{"formula": "orthorhombic TbPtC₂", "sg": "Amm2", "case": "uniaxially strained by +1% along [100]", "xc": "PBEsol", "electronic density of states near the Fermi level (within about 0.2 eV) [states/eV per atom]": 1.920, "average band velocity magnitude at EF [10⁵ m/s]": 0.678, "spin polarization around the Fermi energy [%]": -89.88, "maximum local spin moment [μ_B]": 5.740, "total energy per atom referenced to zero strain [meV per atom]": 0.719, "tension-positive uniaxial stress [GPa]": 1.480}